First-principles data

crystal, system, method, clamped-ion piezoelectric coefficient e33 [C/m²], "e33, ionic part [C/m²]", clamped-ion elastic stiffness C33 [GPa]
w-GaN:Lu with Lu at 33.3% of cation sites, "σ = 0, monodomain, single SQS configuration, Ga32Lu16N48", r2SCAN+rVV10, -0.79, 2.55, 353
w-Zn0.67Mg0.33O:Sr with Sr at 4.17% of cation sites, "σ = 0, monodomain, single SQS configuration, Zn30Mg16Sr2O48", r2SCAN+rVV10, -0.47, 1.98, 280
w-GaN:Y with Y at 8.33% of cation sites, "film orientation (0001), +1% biaxial strain, single quasi-random Ga44Y4N48 supercell, mono-domain", r2SCAN+rVV10, -0.82, 2.10, 410
w-Al0.75Sc0.25N:Ga with Ga at 8.33% of cation sites, "film orientation (0001), -2% biaxial strain, single quasi-random Al32Sc12Ga4N48 supercell, mono-domain", r2SCAN+rVV10, -0.67, 2.22, 422
wurtzite GaN with Zn on 18.8% of the cation sites and compensating vacancies on 6.25% of the N sites, "stress-free, one quasi-random Ga39Zn9N45 cell, single domain", r2SCAN+rVV10, -0.71, 1.56, 401
wurtzite ZnO with Be on 25% of the cation sites, "(0001) film at -1% biaxial strain, one quasi-random Zn36Be12O48 cell, single domain", r2SCAN+rVV10, -0.67, 1.58, 367
Ca-Zr co-doped wurtzite Al0.75Sc0.25N with 8.33% Ca and 8.33% Zr on the cation sites, "σ = 0, monodomain, single SQS configuration, Al28Sc12Zr4Ca4N48", r2SCAN+rVV10, -0.50, 3.13, 344
wurtzite Al0.75Sc0.25N with Mg on 12.5% of the cation sites and compensating vacancies on 4.17% of the N sites, "σ = 0, monodomain, single SQS configuration, Al30Sc12Mg6N46", r2SCAN+rVV10, -0.36, 2.89, 343
wurtzite Al0.67Sc0.33N with Mg on 6.25% of the cation sites and compensating vacancies on 2.08% of the N sites, "σ = 0, monodomain, single SQS configuration, Al29Sc16Mg3N47", r2SCAN+rVV10, -0.46, 3.13, 348
Zn-Zr co-doped wurtzite GaN with 8.33% Zn and 8.33% Zr on the cation sites, "σ = 0, monodomain, single SQS configuration, Ga40Zn4Zr4N48", r2SCAN+rVV10, -0.92, 2.12, 427
polar orthorhombic (Pca21) Hf0.5Zr0.5O2, "one Hf16Zr16O64 quasi-random supercell as a single-domain (001) film, equibiaxial strain of +1%, Voigt axes set with 1 on the long axis and 3 on the polarization vector counted from the fluorite structure", r2SCAN+rVV10, 0.62, -2.45, 430
wurtzite Al0.75Sc0.25N with Ca on 6.25% of the cation sites and compensating vacancies on 2.08% of the N sites, "stress-free, one quasi-random Al33Sc12Ca3N47 cell, single domain", r2SCAN+rVV10, -0.37, 2.94, 361
polar orthorhombic (Pca21) HfO2 with uncompensated vacancies on 1.56% of the O sites, "(111) film at +2% biaxial strain, Hf32O63 cell, single domain, axis 1 the long one and 3 along the polarization as counted from fluorite", r2SCAN+rVV10, 0.61, -2.12, 430
w-Al0.75Sc0.25N:Y with Y at 8.33% of cation sites, "σ = 0, monodomain, single SQS configuration, Al32Sc12Y4N48", r2SCAN+rVV10, -0.50, 2.88, 365
"AlN (wurtzite), B content 8.33% of all cation sites, adjacent basal planes filled in turn by B", "Al44B4N48 supercell, zero stress, monodomain", r2SCAN+rVV10, -0.45, 1.96, 496
polar o-Hf0.5Zr0.5O2 co-doped on the cation sublattice with Lu (12.5%) and Nb (12.5%), "mechanically free, single Hf12Zr12Lu4Nb4O64 SQS, monodomain, long axis as 1, polarization as 3, sign of P taken from the fluorite reference", r2SCAN+rVV10, 0.64, -2.26, 431